TASK on r2SCAN+rVV10 geometries predicts that 2H-MoSe₂ (P63/mmc) with 12.5% of the Mo atoms replaced by V (2.0×10²¹ cm⁻³) (bulk layered structure, periodically repeated neutral impurities, r2SCAN+rVV10 lattice of the pure host, spin-orbit coupling not included) (remark: not checked against measurements) has a mean energy of the majority-spin V d level in the conduction band (above the valence band edge) of 1.38 eV, a bottom of the majority-spin V d level in the conduction band (above the valence band edge) of 0.860 eV, a top of the majority-spin V d level in the conduction band (above the valence band edge) of 2.26 eV, a filling of the majority-spin V d level in the conduction band of 0.0 % and a share on V of the majority-spin V d level in the conduction band of 42 %.